[DFT-PBEsol] trigonal Cd₂SSe in P3m1: ΔHf = -0.58 eV atom⁻¹
[SevenNet-l3i5 (machine-learned potential)] orthorhombic titanium niobium oxide TiNbO₄ in Pmn2₁: ΔHf = -2.71 eV atom⁻¹
[DFT-PBE] tetragonal tantalum silicide Ta₂Si in I4/mcm (remark: doubtful: it includes the strain energy of another functional's geometry): ΔHf = -0.55 eV atom⁻¹; vs measured: formation enthalpy -30 kcal/mol, or -0.434 eV/atom (298 K)
[DFT-PBE] ZrTiO4 in Pmma (remark: doubtful: it includes the strain energy of another functional's geometry): ΔHf = -3.19 eV atom⁻¹; vs measured: ZrTiO4 (Pbcn): formation enthalpy -2024.1 kJ/mol (298 K)
[SevenNet-0 (machine-learned potential)] PbSi2Ge3 in Imm2: ΔHf = 0.12 eV atom⁻¹
[DFT-PBEsol] monoclinic Zn₂AsBr in P2: ΔHf = -0.34 eV atom⁻¹
[PET-MAD-S 1.6+D3(BJ) (machine-learned potential)] monoclinic Bi₂Sb₂Se₃Te₂S in Cm: ΔHf = -0.29 eV atom⁻¹
[BLYP] tetragonal yttrium scandium nitride YScN₂ in P4/mmm (remark: doubtful: it includes the strain energy of another functional's geometry): ΔHf = -1.77 eV atom⁻¹